Computed values

single interstitial Cs atom in a-Al2O3, charge state +1, E_F at midgap, averaged over the lowest-energy site of each cell by r2SCAN (remark: not checked against measurements; a learned potential made the glass; the glass settled further in some cells) => solution energy relative to bulk Cs -0.28 eV, solution energy relative to an isolated Cs atom -0.96 eV
amorphous Ta2O5 with 4.7 OH per nm², reaction Ru(tmm)(CO)3 → Ru(tmm)(CO)2* + CO (Ru(tmm)(CO)3 = tricarbonyl(trimethylenemethane)ruthenium) at a full inhibitor layer of acetic acid (bound by AcOH + OH* → C2H3O2* + H2O; 3.9 per nm²), less one molecule per cell,, 1.27 nm² cell by r²SCAN+rVV10 (remark: not checked against measurements; from a constrained structure, not a true saddle; one patch of a glass that a learned potential made; the slab has a lower form) => E_TS relative to the separated reactants 0.90 eV, activation barrier from the adsorbed state 2.06 eV, TS energy on the inhibited surface relative to that on the uninhibited surface, each at its best site 0.22 eV
gaseous AlH3(py)⁺, doublet, cation of: trihydrido(pyridine)aluminium by ωB97X-D3(BJ) => shortest Al–H bond length (central atom to ligand) 1.556 Å, largest Al–H separation between centre and ligand 1.677 Å, internuclear separation R(Al–N) 1.916 Å, minimum bond angle θ(H–Al–H) 54 degrees, maximum H-Al-H angle 130 degrees, minimum H-Al-N angle 107 degrees
one N atom replacing one O atom in amorphous In-Ga-Zn oxide (In:Ga:Zn atomic ratio 3:2:1), O site, first coordination shell in the undefected structure: 3 In at 2.08, 2.13, 2.27 Å by HISS (remark: a learned potential made the glass; not checked against measurements, and a related check on crystals missed; a single hole may be bound too weakly; one site in one model) => (0/+1) donor level below the conduction band 0.92 eV, (-1/0) acceptor level below the conduction band 1.21 eV, (0/+1) donor level above the valence band 2.40 eV, (-1/0) acceptor level above the valence band 2.11 eV
YAG (Y3Al5O12) (No. 230), Mg substitutional on Y by DD-RSH-CAM => nearest-neighbour Mg–O distance, charge state 0 2.03 Å, displacement of Mg from the lattice site in charge state 0 0.57 Å, nearest-neighbour Mg–O distance, charge state -1 2.22 Å, displacement of Mg from the lattice site in charge state -1 0.02 Å
reaction Ni(tmeda)(C2H5)Cl* → Ni(tmeda)Cl* + C2H5* on Al/Ni-terminated NiAl(110), tmeda: tetramethylethylenediamine by harmonic transition-state theory on optB88-vdW//rev-vdW-DF2 (remark: the same calculation in rev-vdW-DF2 missed its lab check on barriers) => log10 of the rate constant of the forward reaction in s⁻¹ at 200 °C 2.7, log10 of the rate constant of the forward reaction in s⁻¹ at 300 °C 4.5, log10 of the rate constant of the forward reaction in s⁻¹ at 400 °C 5.8, log10 of the reverse rate coefficient in s⁻¹ per surface site at 300 °C, for unit coverages of the reacting species -3.2
ordered PbZr0.5Ti0.5O3 (No. 160), S substitutional on O, site 9b, coordination 1 Ti + 1 Zr, d_avg = 2.05 Å by DD-RSH-CAM (remark: an unsure finite-size correction) => (0/+6) transition level above the valence band 1.56 eV, (0/+6) transition level below the conduction band 2.83 eV
CH3NC(CH3)NCH2 adsorbed on Ni/Si-terminated NiSi(111) by rev-vdW-DF2 => closest C(ads)–Si(surf) contact 2.00 Å, closest N(ads)–Si(surf) contact 1.82 Å, longest C–N bond in the adsorbed species 1.48 Å, intra-adsorbate C–C bond length 1.50 Å
gas-phase dissociation TiCl4(OMe2) → TiCl3(OMe2) + Cl by B2GP-PLYP-D3(BJ)//ωB97X-D3(BJ) (remark: not checked against measurements) => BDE at 0 K 3.24 eV
interstitial-type H defect near the boundary of non-crystalline SiO2 on non-crystalline InGaZnO4, site in a-InGaZnO4 at 4.0 Å from interface no. 2, bound to 1 O in the +1 state and to 1 Ga in the -1 state by HSE06 (remark: one site in one model) => net spin polarization N↑ − N↓ in charge state -1 0.00 μ_B, H–Ga bond length, the shortest bond of the H atom, in charge state -1 1.536 Å, q_IAO(H), charge state -1 -0.18 e
a single Cu adatom at a close-packed step of W(110) by r²SCAN+rVV10 (remark: this method missed its lab check on metal adatoms; the slab's magnetism may be an artefact) => adsorption energy at the step foot, relative to the free atom (negative = bound) -4.429 eV
wurtzite GaN, interstitial Ta atom, chemical potentials referenced to the elemental phases by HSE06 (remark: a lower state may be missing; an unsure finite-size correction; a hybrid suits this metal reservoir poorly; not checked against measurements) => formation energy at the VBM for charge state +5 -0.28 eV
surface-bound SiCl2F2 on silicon-terminated NiSi2(111) by r²SCAN+rVV10//rev-vdW-DF2 (remark: the same calculation in rev-vdW-DF2 missed its lab check on binding energies) => adsorption free energy in the harmonic approximation at 200 °C and 10 Pa 0.86 eV, adsorption free energy in the harmonic approximation at 300 °C and 10 Pa 1.09 eV, adsorption free energy in the harmonic approximation at 400 °C and 10 Pa 1.32 eV
amorphous InGaZnO4 of low density (5.53 g/cm³), O atom (bonded to 3 In and 1 Zn; 2.67 Å from the defect) at an O vacancy holding two H (charge +2; as one H on metal and a hydroxyl; the missing O was bonded to 3 In and 1 Ga; nearest metals Ga at 1.9 Å, In at 2.3 Å, In at 2.4 Å, In at 2.6 Å and In at 3.5 Å) by HSE06 on r²SCAN geometries (remark: such values missed their lab check; a learned potential made the glass; includes a lasting rearrangement of the glass) => ¹⁷O quadrupole coupling C_Q (eQV_zz/h) 3.80 MHz
layered hexagonal (held flat) AlN with Be on 16.7% of the cation sites and Hf on 16.7% of the cation sites, stress-free, one quasi-random Al32Be8Hf8N48 cell by HSE06 on r²SCAN+rVV10 geometries (remark: not checked against measurements) => energy difference from the wurtzite phase, E − E_wurtzite 159.6 meV per formula unit
HfO2 (No. 29), F substitutional on O, energetically preferred configuration in each charge state by HSE06 (remark: not checked against measurements) => thermodynamic transition level ε(+1/-1) relative to the valence band maximum at a hydrostatic volumetric strain of -1.5% 5.555 eV, thermodynamic transition level ε(+1/-1) relative to the valence band maximum at a hydrostatic volumetric strain of +1.5% 5.476 eV, defect level E(+1/-1) − E_v, (001) biaxial strain of -2% 5.447 eV, defect level E(+1/-1) − E_v, (001) biaxial strain of +2% 5.517 eV, (+1/-1) charge transition level above the VBM at -1% strain under uniaxial stress along [100] 5.491 eV, (+1/-1) charge transition level above the VBM at +1% strain under uniaxial stress along [100] 5.533 eV
beta-Si3N4, B substitutional on N, substitutional on Wyckoff letter c (multiplicity 2), silicon coordination number 3, mean neighbour distance 1.73 Å by HSE06 (remark: a charge may not be stable; the host's gap may be too narrow) => (+1/+2) double donor level above the valence band 0.22 eV, (+1/+2) double donor level below the conduction band 5.55 eV
C on O's site in a stack of amorphous Al2O3 between Mo(110) electrodes, in the electrode's outer plane at interface 1, at a site bonded to 1 Al + 3 Mo, 8.9×10¹³ per cm² by PBEsol (remark: one site in one model; the defect moves or rebonds away from this site) => charge state of the C atom by Bader charge partitioning -1.34 e
gaseous SiF4(py), name: tetrafluoro(pyridine)silicon by ωB97X-D3(BJ) => shortest Si–F bond length (central atom to ligand) 1.601 Å, largest Si–F separation between centre and ligand 1.611 Å, internuclear separation R(Si–N) 2.108 Å, minimum bond angle θ(F–Si–F) 96 degrees, maximum F-Si-F angle 119 degrees, minimum F-Si-N angle 83 degrees
O-vacancy defect in amorphous Ga2O3, sample #1, 180 atoms by HSE06 (relaxed in HSE06) + transition-state theory with r²SCAN prefactors (remark: a learned potential made the glass; not checked against measurements) => diffusion activation energy of the defect (charge state +2, 100–400 °C) 2.06 eV, log10 of the pre-exponential factor of the diffusion coefficient in cm²/s, q = +2, from 100 to 400 °C -0.3
clean (10-10)-oriented slab of wurtzite ZnO, reaction Zn(OiPr)2* + 2 H* (on O) → Zn vacancy holding 2 H + Zn(OiPr)2(g) at a top Zn atom (originally bonded to 3 O), lateral cell area of 1.34 nm² by rev-vdW-DF2//r²SCAN+rVV10 (remark: not checked against measurements) => desorption energy (E_des) of the etch product 3.28 eV
the aqueous cleavage of the Si-Si bond of Si(SiH3)2(OH)-SiH3 (a cluster model of silicon) by HF, 4 further explicit waters, etchant at 1 mol/L, associative path by PBE0-D3(BJ)/SMD//B3LYP-D4 (remark: this method missed its lab check; the change with temperature is unreliable) => decadic logarithm of the Eyring–Polanyi rate per bond in s⁻¹ at 80 °C with etchant at 1 mol dm⁻³ -2.7
clean Cu2O(111) surface, ordered monolayer of the phosphonic acid C11H25O4P (R-PO(OH)2 → RPO3H* + H*, R = 11-hydroxyundecyl, H* on a surface anion) by rev-vdW-DF2 (remark: not checked against measurements; a non-stoichiometric surface may be more stable; a small difference, which magnifies errors; at one density or more, not every molecule is bonded to the surface; at one density or more, protons moved, so the layer isn't quite the equation's product; at one density or more, includes a rearrangement of the surface) => energy change per molecule added on taking the packing density from 3.23 to 4.84 per nm² (negative if energy is released) -2.7 eV
a free-standing (111) film of 5 cation layers cut from monoclinic (P21/c) Hf0.5Zr0.5O2, Hf and Zr in alternate planes, bare by r²SCAN+rVV10 (remark: the same calculation in HSE06 missed its lab check; the k-mesh can miss a band edge) => ionization energy (IE) from the bulk VBM to the mean vacuum level of the two faces 7.28 eV
amorphous In-Ga-Zn oxide (In:Ga:Zn = 4:2:3), O vacancy (charge +1; the missing O was bonded to 3 In and 1 Zn; nearest metals Zn at 2.0 Å, In at 2.1 Å, In at 2.6 Å, In at 3.1 Å and Zn at 3.6 Å) by LAK on r²SCAN geometries (remark: not checked against measurements; a learned potential made the glass; it may ionize in a larger cell; this form is never the stable one in HSE06) => rms width of the whole ESR spectrum from In, Ga and H hyperfine coupling 277.8 mT, standard deviation of the complete electron paramagnetic resonance line shape from hyperfine coupling to all indium, gallium and hydrogen nuclei but the single largest contributor 39.4 mT, spin PR (fraction of the ~170-atom supercell) 0.071
zinc-blende GeSi (F-43m), In on Si's site, ordered model, charge -1, no free-carrier scattering by HSE06 (partly with r²SCAN force constants) + T-matrix and Boltzmann transport (remark: the same calculation in r2SCAN missed its lab check on dopants that give free carriers; the real, disordered material conducts heat much less well) => κ_L at 300 K with 1 × 10¹⁷ defects/cm³ 131 W/m·K, lattice thermal conductivity at 300 K for a defect concentration of 1 × 10¹⁸ cm⁻³ 123 W/m·K, lattice heat conductivity for 1 × 10¹⁹ defects per cubic centimeter at 300 K 94.4 W/m·K, lattice thermal conductivity at 300 K for a defect concentration of 1 × 10²⁰ cm⁻³ 50.0 W/m·K, lattice thermal conductivity κ_L (300 K, 1e21 defects/cm³) 19.5 W/m·K
sapphire (Al2O3), Mg substitutional on Al, energetically preferred configuration in each charge state by HSE06 (remark: not checked against measurements) => charge-state +1 relaxation volume, Fermi level pinned to the valence band edge 7.1 Å3, defect relaxation volume in charge state +1 at E_F = E_CBM 15.3 Å3
Ru (P63/mmc), B on Ru's site by r²SCAN + defect scattering theory => isotropic average of the dilute-limit defect resistivity per at.% 7.62 μΩ cm per at.%, specific residual resistivity along the a axis (dilute limit) 8.11 μΩ cm per at.%, specific residual resistivity along the c axis (dilute limit) 6.66 μΩ cm per at.%
monoclinic (P21/c) HfO2 where Ta occupies 6.25% of the cation sites and N occupies 3.12% of the anion sites, fully relaxed Hf30Ta2O62N2 supercell, one special quasi-random structure by r2SCAN (remark: not checked against measurements) => average high-frequency dielectric constant ε_∞ 4.71
sinoite (Si2ON2), S substitutional on N by G0W0@r²SCAN + r²SCAN relaxation energies (remark: the host's gap may be too narrow; the carriers probably lie mostly on the host's atoms; not converged with the cell's size; not checked against measurements) => (-1/+1) transition level above the valence band 5.22 eV
(0001)-oriented α-quartz (SiO2) with 9.7 × 10¹⁴ geminal surface hydroxyls per cm², etch step (*O)Si(OH)3 + H2O(g) + H2O(g) → *OH + H2O(g) + Si(OH)4(g) (H2O breaking the last Si-O back bond, with a second H2O as the proton's relay; once the site has reacted with 1 H2O), periodic slab with a lateral area of 1.44 nm² by HSE06-D3(BJ)//r²SCAN+rVV10 with a ωB97M-V cluster correction (remark: r2SCAN+rVV10 missed its lab check on barriers; a better way to the gas may need less; a higher saddle may lie on the way) => overall reaction barrier, taken as the greatest climb from any state to a later one on the energy profile including desorption 2.35 eV
DEA reaction of an isolated Ti(NH2) molecule yielding Ti⁻ and neutral NH2 by B2GP-PLYP-D3(BJ)//ωB97X-D3(BJ) (remark: not checked against measurements) => minimum energy thermochemically required for the reaction at 0 K 3.34 eV